DFT results

## amorphous In-Ga oxide (In:Ga = 1:1), Ga atom (bonded to 4 O; 3.48 Å from the defect) at an O vacancy holding one H (charge +1; as H on metal; the missing O was bonded to 2 In and 2 Ga; nearest metals In at 2.2 Å, Ga at 2.4 Å, Ga at 2.4 Å, In at 2.8 Å and Ga at 3.4 Å)
LAK on r²SCAN geometries results
remark: such values missed their lab check; a learned potential made the glass
⁷¹Ga quadrupole coupling constant (C_Q): -14.5 MHz

## InGaZnO4 (amorphous, quench rate = 270 K/ps), Ga atom (bonded to 4 O at 1.80 to 1.95 Å), defect-free, melt-quenched sample 4
LAK on r²SCAN geometries results
remark: such values missed their lab check; a learned potential made the glass
⁷¹Ga quadrupole coupling constant (C_Q): 26.8 MHz

## amorphous In-Ga-Zn oxide (In:Ga:Zn = 1:1:2), Ga atom (bonded to 4 O; 2.98 Å from the defect) at an O vacancy holding two H (charge 0; as two H on metals; the missing O was bonded to 1 In and 3 Zn; nearest metals Zn at 1.8 Å, In at 2.1 Å, Zn at 2.1 Å, Zn at 2.6 Å and Zn at 3.5 Å)
r²SCAN results
remark: such values missed their lab check; a learned potential made the glass
⁷¹Ga quadrupole coupling constant (C_Q): 33.4 MHz
asymmetry parameter of the nuclear quadrupole interaction: 0.46

## amorphous form of Ga2O3, Ga atom (bonded to 4 O at 1.86 to 1.90 Å) (the higher in coupling of 2 such), defect-free, melt-quenched sample 3
r²SCAN results
remark: such values missed their lab check; a learned potential made the glass
⁷¹Ga quadrupole coupling constant (C_Q): 18.9 MHz
asymmetry parameter of the nuclear quadrupole interaction: 0.83

## non-crystalline In–Ga–Zn oxide with [In]:[Ga]:[Zn] = 1:2:1, Ga atom (bonded to 5 O; to 4 O without the defect; 2.59 Å from the defect) at interstitial H (charge -1; as a hydroxyl; nearest metals Ga at 2.3 Å, In at 2.4 Å, Ga at 2.6 Å, Zn at 2.6 Å and In at 2.6 Å)
HSE06 on r²SCAN geometries results
remark: such values missed their lab check; a learned potential made the glass; metals trap two of the electrons, and in HSE06 such forms are almost never as stable as charge +1; includes a lasting rearrangement of the glass
⁷¹Ga quadrupole coupling constant (C_Q): 12.1 MHz

## non-crystalline In–Ga–Zn oxide with [In]:[Ga]:[Zn] = 1:3:2, Ga atom (bonded to 4 O; 2.47 Å from the defect) at interstitial H (charge +1; as a hydroxyl; nearest metals Ga at 2.5 Å, Zn at 2.6 Å, Zn at 2.6 Å, Zn at 2.7 Å and Zn at 2.7 Å)
LAK on r²SCAN geometries results
remark: such values missed their lab check; a learned potential made the glass
⁷¹Ga quadrupole coupling constant (C_Q): 20.7 MHz

## non-crystalline In–Ga–Zn oxide with [In]:[Ga]:[Zn] = 4:2:3, Ga atom (bonded to 4 O; 3.25 Å from the defect) at interstitial H (charge +1; as a hydroxyl; nearest metals Zn at 2.4 Å, Zn at 2.5 Å, Ga at 2.6 Å, In at 2.7 Å and In at 2.8 Å)
r²SCAN results
remark: such values missed their lab check; a learned potential made the glass; the sign means little, as η is near 1
⁷¹Ga quadrupole coupling constant (C_Q): 22.6 MHz
asymmetry parameter of the nuclear quadrupole interaction: 1

## non-crystalline In–Ga–Zn oxide with [In]:[Ga]:[Zn] = 10:1:1, Ga atom (bonded to 4 O; to 5 O without the defect; 2.26 Å from the defect) at an O vacancy (charge +2; the missing O was bonded to 2 In and 1 Ga; nearest metals In at 2.0 Å, In at 2.2 Å, Ga at 2.3 Å, In at 3.6 Å and Zn at 3.8 Å)
LAK on r²SCAN geometries results
remark: such values missed their lab check; a learned potential made the glass; includes a lasting rearrangement of the glass
⁷¹Ga quadrupole coupling constant (C_Q): -13.1 MHz

## non-crystalline In–Ga–Zn oxide with [In]:[Ga]:[Zn] = 2:2:1, Ga atom (bonded to 4 O at 1.84 to 1.89 Å), defect-free, melt-quenched sample 6
r²SCAN with semicore states results
remark: such values missed their lab check; a learned potential made the glass
⁷¹Ga quadrupole coupling constant (C_Q): 18.1 MHz

## Ga-Zn-O in the amorphous phase (Ga:Zn at. ratio 5:1), Ga atom (bonded to 5 O; 3.66 Å from the defect) at interstitial H (charge -1; as a hydroxyl; nearest metals Ga at 2.4 Å, Ga at 2.6 Å, Ga at 2.6 Å, Ga at 2.8 Å and Zn at 2.8 Å)
r²SCAN results
remark: such values missed their lab check; a learned potential made the glass; it may ionize in a larger cell; metals trap two of the electrons, and in HSE06 such forms are almost never as stable as charge +1; includes a lasting rearrangement of the glass
⁷¹Ga quadrupole coupling constant (C_Q): 18.3 MHz
asymmetry parameter of the nuclear quadrupole interaction: 0.35

## non-crystalline In–Ga–Zn oxide with [In]:[Ga]:[Zn] = 2:1:2, Ga atom (bonded to 4 O; 3.31 Å from the defect) at interstitial H (charge -1; as a hydroxyl; nearest metals Zn at 2.6 Å, In at 2.7 Å, In at 2.7 Å, In at 2.8 Å and Zn at 3.0 Å)
r²SCAN results
remark: such values missed their lab check; a learned potential made the glass; metals trap two of the electrons, and in HSE06 such forms are almost never as stable as charge +1; includes a lasting rearrangement of the glass
⁷¹Ga quadrupole coupling constant (C_Q): -16.8 MHz
asymmetry parameter of the nuclear quadrupole interaction: 0.55